Computed values

| formula | case | functional | remark | result |
|---|---|---|---|---|
| α-cristobalite SiO2(101) with 4.9 single silanols per nm² | band of the symmetric C-H stretch of CH2 bonded to two C (one mode per cell) at the reacting site before the step O-Ru(EtCp)* + N2H4 → O-Ru(NHNH2)* + EtCpH (earlier: Ru(EtCp)(dmpd) binds at O-H and loses dmpd as Hdmpd; dmpd = 2,4-dimethylpentadienyl), 1.6 nm² cell | DFT (PBEsol) | such values missed their lab check in r2SCAN+rVV10; another conformer than in r2SCAN+rVV10 | harm. freq. 2920 1/cm |
| GaP | cadmium–oxygen complex (CdGa–OP), charge 0, C3v symmetry, local vibrational mode: the only one, in a phonon gap | HSE06 at r²SCAN's lattice | its lab check passed, but had no case like this | harmonic frequency calculated in the 64-atom host supercell with one k-point 301 1/cm |
| hydrogen-terminated germanium (100)-(2×1) with one hydrogen atom at each end of every dimer | band of the antisymmetric Hf-N stretch of N bonded to two C and Hf (mixed with the rock of CH3 bonded to N; symmetric N-C stretch of CH3 bonded to N; 2 modes per cell) at the reacting site after the step Ge-H* + Hf(NMe2)4 → Ge-Hf(NMe2)3* + HNMe2, 1.3 nm² per periodic cell | DFT (PBEsol) | the product may have lower forms | intensity-weighted average harmonic wavenumber 531 1/cm |
| a-InGaZnO₄ terminated by OH at an areal density of 6.9 nm⁻² | band of the bend of OH bonded to Ga and In (the 3rd highest in wavenumber of 3 such; one mode per cell) at the reacting site after the step O-H* + MoO2Cl2 → O-MoO2Cl* + HCl, 1.2 nm² per periodic cell | r²SCAN+rVV10 | such values missed their lab check in r2SCAN+rVV10; one small patch, and a learned potential made the glass; the product may have lower forms | harm. freq. 652 1/cm; ω_harm (D in place of H) 464 1/cm |
| clean Ru(0001) | band of the skeletal bend at C bonded to O, two Ru and W (mixed with the Ru-O stretch of O bonded to C and Ru; one mode per cell) at the reacting site after the step W(CO)5* → W(CO)4* + CO* (earlier: W(CO)6 dissociates at its bond to CO), 1.0 nm² per periodic cell | r²SCAN+rVV10 | such values missed their lab check in r2SCAN+rVV10; the product may have lower forms | harm. freq. 313 1/cm |
| quartz-type GeO₂ | hydrogen–hydrogen complex (Hᵢ–Hᵢ), charge 0, C2 symmetry, local vibrational mode: the 2nd highest of 5, a rattling of H2 mixed with its rotation, which is far from harmonic, in a phonon gap | r2SCAN meta-GGA | its lab check passed, but had no case like this | harm. freq. 770 1/cm |
| GaN | lithium–tin complex (LiGa–SnGa), charge -1, Cs symmetry, local vibrational mode: the 2nd highest of 9, mostly of atoms other than the defect's Li | HSE06 at r²SCAN's lattice | may lie within the host's longitudinal optical band | harm. freq. 763 1/cm |
| otherwise hydrogen-terminated Si(110) surface | band of the rock of CH3 bonded to Si (mixed with the rock of CH3 bonded to Ga; 2 modes per cell) at the reacting site after the step Ga(CH3)3(g) → Ga(CH3)2* + CH3* (at two bonded surface atoms (bare Si and bare Si)), 1.3 nm² per periodic cell | rev-vdW-DF2 | the product may have lower forms | intensity-weighted average harmonic wavenumber 763 1/cm |
| (0001) face of beta-Si₃N₄ carrying 6.0 NH₂ sites and 6.0 NH sites per nm² | gain peak (mostly the scissor of NH2 bonded to Hf and Si) in the infrared difference spectrum (after less before, reacting groups only, field normal to the surface, 20 cm-1 line width) of the step N-HfCl3* + N2H4 → N-HfCl2(NHNH2)* + HCl (earlier: HfCl4 binds at N-H and loses Cl as HCl), 1.5 nm² per periodic cell | r²SCAN+rVV10 | such values missed their lab check in r2SCAN+rVV10; the product may have lower forms | harm. freq. 1572 1/cm |
| MgO | boron–boron complex (BMg–BMg), charge -1, C2v symmetry, local vibrational mode: the highest of 5, shared by the defect's B and B | HSE06 at r²SCAN's lattice | its lab check passed, but had no case like this | harm. freq. 1447 1/cm |
| hydroxylated m-HfO₂(001) with 7.6 bridging OH/nm² | band of the bend of OH bonded to two Hf (the 2nd highest in wavenumber of 3 such; one mode per cell) at the reacting site before the step O-H* + O-HfCl3* → (O)2HfCl2* + HCl (earlier: HfCl4 binds at O-H and loses Cl as HCl; one surface proton had also moved), 1.1 nm² per periodic cell | rev-vdW-DF2 | such values missed their lab check in r2SCAN+rVV10 | harm. freq. 1035 1/cm |
| bare Ir(111) | band of the C-H stretch of CH3 bonded to N (the higher in wavenumber of 2 such; 2 modes per cell) at the reacting site before the step SiMe3* → SiMe2* + Me* (earlier: SiMe3(NMe2) dissociates at its bond to NMe2), 1.0 nm² cell | r²SCAN+rVV10 | such values missed their lab check in r2SCAN+rVV10 | intensity-weighted average harmonic wavenumber 3012 1/cm; anharmonicity-corrected wavenumber (Morse model) 2847 1/cm; ω_harm (D in place of H) 2206 1/cm |